* wurtzite aluminium nitride, hafnium-for-aluminum substitution next to a scandium-for-aluminum substitution, charge +1, atom: Sc with 5 N at 2.02 to 2.81 Å, part of the defect: DFT (r2SCAN) ground-state Bader charge of Sc 1.84 e
* cubic Sc2O3 (Ia-3), Zr on Sc's site next to a vacancy of O, charge -1, on the Sc site with 6 O at 2.08 to 2.16 Å, atom: Sc with 5 O at 2.05 to 2.27 Å, 2.1 Å from the defect: DFT (r2SCAN) (remark: the vacancy's electrons may be shared out unevenly) ground-state Bader charge of Sc 1.78 e, change in Sc Bader charge relative to the perfect crystal -0.29 e